Calculated properties

Compound & Symmetry & System & Functional & Result \\
\hline
HfFe$_{2}$In & P4/mmm, #123 & - & DFT-LDA & magnetic moment 0.22 μB/atom \\
CoNi & Pmma, #51 & 20 GPa & MACE-MPA-0 (machine-learned potential) & volume 10.1 Å³/atom \\
MnIrCoPb & F-43m & on the lattice of MnIrCoGe & DFT (r2SCAN) & magnetic moment 1.27 μB/atom \\
FeGa3 & P42/mnm & -0.75% uniaxial strain along [100] & DFT (PBEsol) & electron effective mass 0.87 m_e \\
Ti$_{2}$NbTe$_{4}$ & C2/m, #12 & - & AM05 & density of states within about 0.2 eV of the Fermi level 0.916 states/eV per atom; largest spin moment on one atom 0.000 μB \\
GdAu$_{2}$Mg & Fm-3m, #225 & cell parameters taken from GdAu$_{2}$Li & DFT (PBEsol) & density of states within about 0.2 eV of the Fermi level 0.615 states/eV per atom; mean Fermi velocity 6.488 10⁵ m/s; spin polarisation near the Fermi level -3.11 %; shear modulus (Hill average) 19.25 GPa; Young's modulus (Hill average) 54.43 GPa; elastic constant C11 133.3 GPa \\
KNbS$_{2}$ & P-6m2, #187 & - & vdW-DF-C09 & elastic constant C13 38.62 GPa; elastic constant C33 174.8 GPa; elastic constant C44 48.61 GPa; Poisson's ratio (Hill average) 0.242; longitudinal speed of sound in a polycrystal 6.004 km/s; transverse speed of sound in a polycrystal 3.501 km/s \\
La$_{5}$Sn$_{4}$ & C2/m, #12 & - & HISS & calculated band gap 0.00 eV \\